Simulation summary

ωB97M-V//ωB97X-D3(BJ) run on As(SH)⁺ + SH dissociation channel of isolated As(SH)₂⁺ (remark: not checked against measurements) finished: dissociation energy at 0 K = 3.25 eV
HSE06 ΔSCF on r²SCAN+rVV10 geometries run on dried amorphous SiO₂ surface with strained, exposed Si and a free OH density of 1.4 nm⁻², surface O atom (bonded to O and Si; 0.7 Å below the adsorbate-free surface's top heavy atom; one of 2 alike) beside reacted F2 (split into 2 × F (on Si)), adsorbate coverage of 0.69 per nm² (remark: its lab check passed, but had no case like this; one small patch, and a learned potential made the glass; the surface is metastable, as it has a lower form; other products may be lower; less sure, as electrons probably drifted into a level that the hole pulls down) finished: O 1s core-electron binding energy (CEBE) from the adsorbate-free substrate's vacuum level on a scale anchored to one measured line = 539.54 eV, O 1s relative binding energy (substrate line set to zero) = 1.38 eV
r²SCAN+rVV10 run on (0001) face of beta-Si₃N₄ bearing 6.0 NH₂ and 6.0 NH species per square nanometre, surface N atom (bonded to 3 H and Si; donating an H bond to I, donating an H bond to N; level with the adsorbate-free surface's top heavy atom) beside reacted HI (split into I (with no bond to the surface) and H (on N)), adsorbate coverage of 0.67 per nm² (remark: other products may be lower) finished: shortest N-H bond distance = 1.02 angstrom, longest N–H bond length = 1.06 angstrom, bonded N–Si distance = 1.83 angstrom, H···N distance of the donated hydrogen bond = 1.78 angstrom, H···I distance of the donated hydrogen bond = 2.35 angstrom
LAK on r²SCAN geometries run on amorphous InGaZnO₄ generated with a cooling rate of 270 K/ps, Zn atom (neighbours O at 1.94, 2.00, 2.06 and 2.20 Å; nearest metal Zn at 3.11 Å; 2.09 Å from the defect) at an O vacancy (charge +1; the missing O was bonded to 2 In and 2 Zn; nearest metals Zn at 1.8 Å, In at 2.0 Å, Zn at 2.1 Å, In at 2.4 Å and Ga at 3.4 Å) (remark: a learned potential made the glass; it may ionize in a larger cell; this form is never the stable one in HSE06) finished: s-orbital spin population in the atom's PAW sphere = 0.013 electrons, p-projected spin density integrated over the atomic PAW sphere = 0.008 electrons, n_d↑ − n_d↓ in the atom's PAW sphere = 0.007 electrons
transition-state theory with Eckart tunneling on ωB97M-V//ωB97X-D3(BJ) run on gas-phase reaction MoO2Br2 + Si(OH)(OSiH3)3 → MoO2(OSi(OSiH3)3)Br + HBr, second reactant: a molecular model of a lone silanol; surface modeled: silica (remark: not checked against measurements) finished: log₁₀ reaction probability per collision (100 °C, high-pressure limit) = -12.4, log₁₀ reaction probability per collision (200 °C, high-pressure limit) = -11.5, log₁₀ reaction probability per collision (300 °C, high-pressure limit) = -10.8, log₁₀ reaction probability per collision (400 °C, high-pressure limit) = -10.4
transition-state theory on r²SCAN+rVV10 run on clean W(110), 2,2,6,6-tetramethyl-3,5-heptanedione (enol) adsorbed, A = 1.48 nm² per cell finished: Arrhenius parameter E_a of molecular desorption at 250 °C = 3.22 eV, log10 of the desorption prefactor of the molecularly adsorbed species in s⁻¹ at 250 °C = 20.6, base-10 logarithm of the rate constant for desorption of the intact molecule in s⁻¹ at 150 °C = -17.7, base-10 logarithm of the rate constant for desorption of the intact molecule in s⁻¹ at 250 °C = -10.4, base-10 logarithm of the rate constant for desorption of the intact molecule in s⁻¹ at 350 °C = -5.4, base-10 logarithm of the rate constant for desorption of the intact molecule in s⁻¹ at 450 °C = -1.9
hybrid DFT (HSE06) run on substitutional Zr on the Hf site in freestanding 1T-HfS₂ monolayer (remark: such sites, shapes and spins missed their lab check) finished: net spin magnetic moment (q = +2) = 0.0 μB, shortest Zr–S interatomic distance at charge +2 = 2.47 angstrom, Bader charge of Zr for the defect in charge state +2 = 2.19 e, net spin magnetic moment (q = 0) = 0.0 μB, shortest Zr–S interatomic distance at charge 0 = 2.56 angstrom, Bader charge of Zr for the defect in charge state 0 = 2.24 e
ωB97M-V/SMD//B3LYP-D4 with no outer waters run on aqueous-phase [Ti(H₃SiO₄)(OH)₃(H₂O)₂], distorted octahedral, singlet, ligand bound by 1 O, protonated at O ×3; ligand, in any protonation state: silicate finished: E(HOMO) = -10.840 eV, E(LUMO) (may correspond to a diffuse state) = 0.536 eV, implicit solvation energy = -170.7 kJ mol⁻¹, electric dipole moment = 11.21 D
optB88-vdW//r²SCAN+rVV10 run on clean Ir(111), reaction MoCl5 → MoCl4* + Cl*, A = 1.02 nm² per cell (remark: r2SCAN+rVV10 missed its lab check on barriers) finished: activation energy E_a referenced to the adsorbed state = 0.18 eV, TS energy relative to separated reactants = -3.19 eV
RPBE on rescaled r²SCAN geometries run on cubic Mo in Im3̄m, bound vacancy–helium pair, He adjacent to 14 Mo, incl. vacancy formation, μ_He from He(g) (remark: not checked against measurements) finished: solution energy E_sol excluding zero-point energy = 4.56 eV, energy of solution corrected for zero-point vibrations using r2SCAN frequencies = 4.64 eV
r²SCAN molecular dynamics run on clean NiO(100) surface, recoil ejection of O from the surface, outermost O atom with 5 O-Ni bonds to the surface, 7.579 eV recoil along the outward surface normal, 1.38 nm² cell, 0 K, single trajectory finished: O height change z(67.01 fs) − z(0) = 3.54 angstrom, O height change z(88.01 fs) − z(0) = 4.06 angstrom
r²SCAN+rVV10 on r²SCAN geometries run on copper interstitial in amorphous ZnSnO₃, charge q = +2, E_F − E_VBM = E_g/2, mean of the per-cell minimum-energy sites (remark: not checked against measurements; a learned potential made the glass) finished: insertion energy relative to bulk Cu = -0.69 eV, insertion energy relative to an isolated Cu atom = -4.83 eV
r²SCAN + defect scattering theory run on Al3Ti in I4/mmm, Mg on Al's site, the 2b Al site, D022 structure (remark: not checked against measurements) finished: orientationally averaged specific residual resistivity (dilute limit) = 2.59 μΩ cm per at.%, dilute-limit defect resistivity per at.% for current along a = 2.21 μΩ cm per at.%, specific residual resistivity along the c axis (dilute limit) = 3.35 μΩ cm per at.%
LC-ωPBE-D3(BJ)/SMD//B3LYP-D4 run on the aqueous cleavage of the Si-N bond of Si(NH2)3-N(SiH3)2 (a cluster model of silicon nitride) by HF, 3 further explicit waters, etchant at 1 mol/L, associative path (remark: this method missed its lab check; in ωB97M-V/SMD it lies below a neighboring minimum, so is no barrier from that side) finished: G_rel of the 5th TS (Si-N bond scission, T = 25 °C, referenced to separated reactants) = 8.1 kJ mol⁻¹
r²SCAN-D4//ωB97X-D3(BJ) run on dissociative electron attachment to gas-phase POBr₂ yielding POBr⁻ + Br (remark: not checked against measurements) finished: thermodynamic energy threshold E_thr at 0 K = -0.21 eV
binary-encounter-Bethe (BEB) theory on Hartree-Fock orbitals with an ωB97M-V threshold run on gaseous Cr(CO)2, name: dicarbonylchromium (remark: not checked against measurements; Hartree-Fock's electronic state may differ from DFT's; spin-contaminated) finished: electron-impact total ionization cross section (TICS) at 50 eV = 8.43 Å², electron-impact total ionization cross section (TICS) at 70 eV = 9.22 Å², electron-impact total ionization cross section (TICS) at 100 eV = 9.35 Å², electron-impact total ionization cross section (TICS) at 200 eV = 8.02 Å², electron-impact total ionization cross section (TICS) at 500 eV = 5.07 Å², electron-impact total ionization cross section (TICS) at 1000 eV = 3.17 Å²
HSE06 on r²SCAN geometries run on BP in F-43m, extrinsic stacking fault on (111) finished: electron potential-energy step across the fault, towards the cation face = -0.098 eV
PBEsol on HSE06 geometries run on wurtzite GaN in P6₃mc, (Fᵢ–Fᵢ) defect complex, charge -1, spin 1/2, about Cs symmetry, nucleus: Ga with 4 N at 1.90 to 1.97 Å, 1.9 Å from the atom with the most spin, mean of 2 alike (remark: the sign means little, as η is near 1) finished: C_Q(⁶⁹Ga) = 19.6 MHz
scalar-relativistic MP2 run on isolated neutral Fe–Br atom pair, lowest state found, impact parameter b = 0, vs. E_cm (remark: not checked against measurements) finished: closest-approach distance at 10 eV = 1.460 angstrom, closest-approach distance at 30 eV = 1.260 angstrom, closest-approach distance at 100 eV = 1.006 angstrom, closest-approach distance at 300 eV = 0.793 angstrom, closest-approach distance at 1000 eV = 0.565 angstrom
rev-vdW-DF2 with HSE06 band edges run on zinc blende CdS in F4̄3m, Naᵢ, chemical potentials referenced to the elemental phases (remark: a lower state may be missing; not checked against measurements) finished: defect formation enthalpy with the Fermi energy at midgap = -0.95 eV, stable charge state q at midgap E_F = 1 e
r²SCAN with HSE06 band edges + a hydrogenic model with r²SCAN's band mass run on zinc-blende GaAs in F-43m, Cd on Ga's site, in the growth that favours it most, with chemical potentials relative to the elements of -0.23 eV for Cd and -0.8 eV for Ga (remark: not checked against measurements) finished: E_form at the VBM (q = 0) = 0.98 eV
DFT (r2SCAN) run on 2H-AlN, (V_Al–Hf_Al) defect complex, ground-state structure at each charge state q (remark: not checked against measurements) finished: lowest principal elastic dipole moment at charge 0 (positive sign: defect expands the lattice) = 3.2 eV, middle principal value of the elastic dipole tensor P_ij at q = 0 (positive = expands the crystal) = 18.0 eV, P_1 in the 0 charge state (elastic dipole principal values ordered P_1 ≥ P_2 ≥ P_3, positive for dilatation of the crystal) = 18.2 eV
HSE06 + Boltzmann transport with a constant mean free path run on D022 Al₃Ta in I4/mmm, r2SCAN-relaxed structure (remark: not checked against measurements) finished: orbital contribution to the transverse MR ratio (3-axis avg., B·λ = 100 T·nm) = 2.0 %, orbital contribution to the transverse MR ratio (3-axis avg., B·λ = 1000 T·nm) = 70 %, orbital LMR at B × MFP = 100 T nm (mean of three axes) = 0.45 %, orbital LMR at B × MFP = 1000 T nm (mean of three axes) = 5.9 %
CCSD(T)//ωB97X-D3(BJ) run on dissociative electron ionisation of an isolated WOBr₄ molecule giving neutral WBr₄, O⁺ and 2 outgoing electrons (remark: not checked against measurements; some of this molecule's thresholds have a large triples correction) finished: thermodynamic energy threshold E_thr at 0 K = 19.47 eV